initially bare TiN(100), with N replaced by 3 Cl at 1.4 per nm², recoil ejection of TiCl from the surface, kick along the outward normal to the group TiCl as a whole with ligands that it shared with its neighbours, which has 4 Ti-N and 3 Cl-Ti bonds to the surface and whose Ti lies 2.53 Å below the highest atom, 0.71 nm² cell at 0 K, one trajectory after a recoil of 9.946 eV; r2SCAN molecular dynamics; gain in potential energy (at 12.54 fs): 1.35 eV; gain in potential energy (at 22.66 fs): 2.38 eV; gain in potential energy (at 36.06 fs): 3.56 eV; gain in potential energy (at 51.05 fs): 4.51 eV; gain in potential energy (at 66.98 fs): 4.59 eV; gain in potential energy (at 83.24 fs): 4.71 eV
interstitial H in amorphous In-Ga-Sn oxide (In:Ga:Sn = 4:1:1), mean over sites; HSE06 hybrid DFT (remark: a learned potential made the glass; not checked against measurements; the RPA puts such levels lower in energy; some of its traps are shallow in r2SCAN, and may ionise in a larger cell); transition level below conduction band (+1/-1): -1.06 eV; transition level below conduction band (+1/-1, after any downhill hop at each charge): -1.05 eV
excess Au atom in non-crystalline Ni50Ta50, relaxed from the largest voids, mean over sites; r2SCAN meta-GGA (remark: not checked against measurements; a learned potential made the glass); solution energy (against bulk Au): 0.48 eV
reaction AlH2(Cp)* → AlH2* + (Cp)* on Al-terminated NiAl(100); RPBE//rev-vdW-DF2 (remark: this method puts whole depositions too far uphill; an adsorbate's ring lies on the surface, and has nearly left its metal); reaction energy (each species adsorbed separately): -0.63 eV
GaAl7N8 in Cm, K on Ga's site, an ordered alloy; HSE06 hybrid DFT (remark: a further charge may be stable); highest stable charge: 2 e; lowest stable charge: -2 e
4H-carborundum in P63mc, defect pair of a N atom occupying a C lattice site and a C-on-Si antisite defect, 4H polytype, charge 0, spin 1/2, on the hexagonal site of C and the quasi-cubic site of Si, about Cs symmetry, nucleus: C with 1 C at 1.57 Å and 3 Si at 1.90 to 1.95 Å, 1.57 Å from the atom with the most spin, mean of 2 alike; HSE06 hybrid DFT; isotropic ¹³C hyperfine coupling a: -20.8 MHz; axial ¹³C hyperfine coupling b (A∥ = a + 2b): 2.09 MHz; net spin on the atom (in its Voronoi cell): 0.017 electrons; net s spin on the atom (in its PAW sphere): -0.003 electrons; net p spin on the atom (in its PAW sphere): -0.006 electrons
a 3-atom Re cluster on bare β-Mo2N(001), unreacted with the surface; DFT (PBEsol) (remark: the same calculation in r2SCAN+rVV10 missed its lab check; rests on an intact structure that is metastable against reacting with the surface; the heaped form may be barely stable, or a saddle); energy of the heaped or upright form less the flat-lying form: 1.80 eV
amorphous phase of TiO2, reaction Ti-O + HCl → Ti-Cl + H-O of one molecule with one Ti-O bond, at one 2.02 Å bond picked as typical, with the attacked Ti bonded to 6 O, and the leaving O to 3 Ti at angles of 101° and 138° to the bond, in the product; r2SCAN+rVV10 (remark: a learned potential made the glass; other bonds change too; the molecule splits at another bond first; the attacked bond doesn't fully break); Bader charge of the attacked Ti: 2.30 e; Bader charge of the leaving O: -1.29 e; Bader charge of the molecule's Cl: -0.64 e; Bader charge of the transferred H: 0.64 e
Si2Cl6 adsorbed on Si-terminated tetragonal MoSi2(112) precovered with 12.1 F per nm², 1.24 nm² cell; rev-vdW-DF2 (remark: the surface itself rearranges; may include a further rebuilding of the surface); longest Cl-Si bond length within the adsorbate: 2.07 Å; Si-Si bond length within the adsorbate: 2.37 Å
AlN(0001), with three F for every four top Al atoms, ligand transfer F* + Hacac → acac* + HF, which hands acac to a top Al atom (originally bonded to 3 N and 3 F), 1.33 nm² cell; r2SCAN+rVV10 (remark: other bonds change too; the polar slab has an unscreened field; the product has a lower form); zero-point correction to the reaction energy (from the separated reactants to the separated products): -0.10 eV
monoclinic zirconium(IV) oxide in P21/c, defect pair of an Y atom occupying a Zr lattice site and a Hf atom occupying a Zr lattice site, charge -1, atom: Hf with 7 O at 2.06 to 2.23 Å, part of the defect; r2SCAN meta-GGA; Bader charge of Hf (ground state): 2.65 e
clean C54-TiSi2(001) slab, surface Ti atom (bonded to 7 Si, and to F of the adsorbate; 0.1 Å above the adsorbate-free surface's top heavy atom) beside reacted SF4 (split into S (on Si and Ti), 3 × F (on Ti) and F (on Si and Ti)), coverage 0.64 per nm²; RPBE ΔSCF on r2SCAN+rVV10 geometries (remark: its lab check passed, but had no case like this; the thin slab distorts; the surface is metastable, as it has a lower form; other products may be lower); core-level Ti 2p3/2 binding-energy shift (relative to the substrate's own line): 1.08 eV
the reaction SiH3N(CH3)2* → SiH2N(CH3)2* + H* on Si-terminated Mo3Si(110) precovered with 8.9 Si per nm², 1.35 nm² cell; RPBE//rev-vdW-DF2 (remark: the reactant is unbound in this method, so this means little); activation barrier from the adsorbed reactant: 0.34 eV
excess Ge atom in non-crystalline Si2N2O, charge +2, Fermi level at mid-gap, mean over cells' lowest sites; r2SCAN meta-GGA (remark: not checked against measurements; a learned potential made the glass; the guest binds to a flaw of the glass in some cells); solution energy (against bulk Ge): 3.32 eV; solution energy (against a free Ge atom): -0.56 eV
H-terminated Ge(111) surface, one H atop each top Ge atom, after Br substitution of 7.2 H nm⁻², reaction H(surface) + HBr(g) → Br(surface) + H2(g), 1.25 nm² cell; rev-vdW-DF2//r2SCAN+rVV10 (remark: r2SCAN+rVV10 missed its lab check on metals); mean reaction energy (from zero up to this coverage): -0.81 eV; mean reaction energy (from 4.8 per nm² up to this coverage): -0.69 eV
amorphous oxide of In and Ga in the atomic ratio 1:5, O atom (bonded to 2 Ga at 1.80 to 1.82 Å), defect-free, quenched sample 5; r2SCAN meta-GGA (remark: such values missed their lab check; a learned potential made the glass); quadrupole coupling C_Q of ¹⁷O: -4.96 MHz; field-gradient asymmetry η: 0.81
monoclinic hafnium(IV) oxide in P21/c, defect pair of a La atom occupying a Hf lattice site and a La atom occupying a Hf lattice site, charge -1, spin 1/2, about C1 symmetry, nucleus: O with 3 Hf at 2.05 to 2.17 Å, 2.8 Å from the atom with the most spin; HSE06 hybrid DFT (remark: this charge is never the stable one); isotropic ¹⁷O hyperfine coupling a: -6.88 MHz; axial ¹⁷O hyperfine coupling b (A∥ = a + 2b): -5.63 MHz; quadrupole coupling eQVzz/h of ¹⁷O: 1.40 MHz; field-gradient asymmetry η: 0.67; net spin on the atom (in its Voronoi cell): 0.031 electrons; net s spin on the atom (in its PAW sphere): 0.001 electrons
amorphous oxide of Ga and Zn in the atomic ratio 1:2, O atom (neighbours Ga at 1.91 Å (which has 4 O), Zn at 1.94 Å (4 O), Zn at 1.99 Å (3 O), Zn at 2.04 Å (4 O); 2.54 Å from the defect) at interstitial H (charge -1; as H on metal; nearest metals Zn at 1.7 Å, Zn at 1.7 Å, Zn at 2.6 Å, Ga at 2.7 Å and Zn at 2.7 Å); LAK on r2SCAN geometries (remark: such values missed their lab check; a learned potential made the glass; usually not the lowest form at this charge); quadrupole coupling C_Q of ¹⁷O: 2.16 MHz; field-gradient asymmetry η: 0.60
solid Tl(acac), molecular crystal, space group Iba2, 4 formula units per primitive cell; rev-vdW-DF2 (remark: this method missed its lab check on differences between like compounds; probably too high, as the crystal has no thermal expansion or disorder); sublimation entropy at 298 K and 1 bar: 196 J/(mol K)
α-quartz SiO2 in P3221, Mg on Si's site next to interstitial Cu, charge +2, spin 3/2, about C1 symmetry, nucleus: O with 1 Si at 1.63 Å, 1 Cu at 1.85 Å and 1 Mg at 1.92 Å, 3.13 Å from the atom with the most spin; HSE06 hybrid DFT; isotropic ¹⁷O hyperfine coupling a: -10.6 MHz; axial ¹⁷O hyperfine coupling b (A∥ = a + 2b): -4.53 MHz; quadrupole coupling eQVzz/h of ¹⁷O: 4.24 MHz; field-gradient asymmetry η: 0.70; net spin on the atom (in its Voronoi cell): 0.085 electrons; net s spin on the atom (in its PAW sphere): 0.004 electrons
initially bare Si0.5Ge0.5(100)-p(2×2) with buckled dimers after adsorption of 1.6 H per nm², reaction 1/2 H2(g) → H(surface), 1.23 nm² cell; rev-vdW-DF2//r2SCAN+rVV10 (remark: r2SCAN+rVV10 missed its lab check on metals; one random arrangement of the alloy); mean reaction energy (from zero up to this coverage): -0.61 eV
bare RuO2(110), etch step NF3(g) → F (on 1 Ru) + NF2 (on 1 Ru) (NF3 breaking its N-F bond), 1.18 nm² cell; r2SCAN+rVV10 (remark: not checked against measurements; r2SCAN+rVV10's magnetism here may be an artefact); activation barrier (from the adsorbed state): 0.22 eV; transition-state energy (relative to the separated reactants): -0.60 eV; reverse barrier: 2.22 eV; overall barrier (largest rise from any state to a later one): 0.22 eV
β-trisilicon tetranitride, Rh atom occupying a Si lattice site, charge -1, spin 1, about C1 symmetry, nucleus: Si with 4 N at 1.66 to 1.75 Å, 3.11 Å from the atom with the most spin; PBEsol on HSE06 geometries (remark: the isotropic part lacks core polarization); isotropic ²⁹Si hyperfine coupling a: -9.37 MHz; axial ²⁹Si hyperfine coupling b (A∥ = a + 2b): 0.64 MHz
reactant complex of the gas-phase abstraction Ti(N(CH3)2)2Cl2 + CH3 → Ti(N(CH3)2)2Cl + CH3Cl, doublet; ωB97X-D3(BJ); Ti-Cl distance (bond that the reaction breaks): 2.25 Å; Ti-Cl Mayer bond order (bond that the reaction breaks): 1.03; C-Cl distance (bond that the reaction forms): 3.36 Å; C-Cl Mayer bond order (bond that the reaction forms): 0.00
the reaction HCHO* → HCO* + H* on Rh(111) precovered with 1.9 acac per nm², 1.57 nm² cell, acac: acetylacetonate; harmonic transition-state theory on r2SCAN+rVV10//rev-vdW-DF2 (remark: the same calculation in rev-vdW-DF2 missed its lab check on clean surfaces' barriers; any barrier to entering the layer is left out; the slab's lower magnetic state isn't used); log10 of the reaction probability per collision from the gas (300 °C, if the layer doesn't block it): 0.0
α-Al2O3 in R-3c, vanadium (V, which isn't a vacancy) on Al's site, charge -1, spin 3/2, about C3 symmetry, nucleus: V with 6 O at 2.03 to 2.08 Å, part of the defect and with the most spin; PBEsol on HSE06 geometries (remark: transition-metal guests' couplings missed their lab check; the orbital term is left out, and may be large); isotropic ⁵¹V hyperfine coupling a: -116 MHz; axial ⁵¹V hyperfine coupling b (A∥ = a + 2b): 1.00 MHz
the aqueous cleavage of the Si-O bond of Si(OH)3-OB(OH)3⁻ (a cluster model of borosilicate glass) by HF2⁻ with NH4⁺, 3 further explicit waters, etchant at 1 mol/L, its parts already together, associative path; ωB97M-V/C-PCM//B3LYP-D4 (remark: this method missed its lab check); Gibbs energy of the reactant complex relative to the separated reactants (25 °C): -7.7 kJ/mol; Gibbs energy of the first transition state relative to the separated reactants (Si-F forms, 25 °C): 34.3 kJ/mol; Gibbs energy of the first intermediate relative to the separated reactants (adduct, 25 °C): 20.2 kJ/mol; Gibbs energy of the second transition state relative to the separated reactants (H transfer, 25 °C): 33.6 kJ/mol; Gibbs energy of the second intermediate relative to the separated reactants (adduct, 25 °C): 8.0 kJ/mol; Gibbs energy of the product complex relative to the separated reactants (25 °C): -11.7 kJ/mol
stepped Ag(100) surface with a single Fe adatom at a close-packed step; DFT (PBEsol) (remark: the same calculation in r2SCAN+rVV10 missed its lab check on barriers; the adatom is metastable, as it's lower once it enters or rearranges the surface); hopping barrier on the upper terrace: 0.746 eV; hopping barrier along the step's foot: 0.457 eV; barrier for descending the step by a hop, from its upper edge: 0.986 eV; Ehrlich-Schwoebel barrier by a hop (descent saddle less terrace saddle): 0.335 eV; barrier for descending the step by exchange, from its upper edge: 0.306 eV; Ehrlich-Schwoebel barrier by exchange (descent saddle less terrace saddle): -0.344 eV
vanadium(III) nitride (VN) in P-6m2, Mg at an interstitial site; optB86b-vdW on r2SCAN geometries (remark: not checked against measurements; a structure wasn't relaxed in its final electronic state); solution energy (against bulk Mg): 10.06 eV
(100) HfF4, ligand transfer F* + TiCl4 → Cl* + TiFCl3, which hands Cl to a top Hf atom (originally bonded to 6 F; already with 2 Cl in place of as many F), 1.52 nm² cell; RPBE//r2SCAN+rVV10 (remark: not checked against measurements); adsorption energy before reaction (negative if bound): 1.08 eV
lithium metaniobate (LiNbO3) in R3c, LiNbO3-type structure, in biaxial tension in (11-20), equal strains in the plane, free along its normal; r2SCAN meta-GGA; mean in-plane true stress (at 0.8% biaxial strain): 1.94 GPa; mean in-plane true stress (at 2% biaxial strain): 4.62 GPa; mean in-plane true stress (at 4% biaxial strain): 8.28 GPa; mean in-plane true stress (at 6% biaxial strain): 10.8 GPa
Zn2SnO4 (P4122) containing 7.7×10²⁰ cm⁻³ substitutional W on Zn sites (3.12% site fraction), periodic array of neutral dopants, site beside 6 O, at the undoped r2SCAN lattice, site symmetry 2, no spin-orbit coupling; TASK on r2SCAN geometries (remark: the same calculation in HSE06 missed its lab check); rise of the absorption edge (undoped host with as many electrons in rigid bands): 0.881 eV; optical effective mass (undoped host with as many electrons in rigid bands): 0.416 m_e; unscreened plasma energy (undoped host with as many electrons in rigid bands): 1.60 eV